With rev-vdW-DF2, we obtain for the reaction Ru(cymene)(chd)* → Ru(cyclo[CH2CHCHCHCHCH])(cymene)* + H* on Ru(10-11) (chd: 1,3-cyclohexadiene, cymene: p-cymene) (remark: this method missed its lab check; a lower path, on which other bonds change too, may exist) an activation energy (E_a) relative to the adsorbed reactant state of 0.72 eV and a transition-state energy relative to the gas-phase reactant of -1.27 eV. Calculations on the surface dissociation step CCCC(ad) → 2 C2(ad) on molybdenum(321) with rev-vdW-DF2 (remark: this method missed its lab check) yield an activation energy (E_a) relative to the adsorbed reactant state of 0.23 eV. Calculations on *Rh(C₂H₅)(CO)₂ → *Rh(C₂H₄)(CO)₂ + *H over Rh(111) with optB88-vdW//rev-vdW-DF2 (remark: the same calculation in rev-vdW-DF2 missed its lab check; further bonds break past the saddle) yield an activation energy (E_a) relative to the adsorbed reactant state of 0.37 eV.